Simulation summary

CaMgSi (Pnma), (210) surface / DFT (r2SCAN) / surface energy per unit area: 0.94 J/m2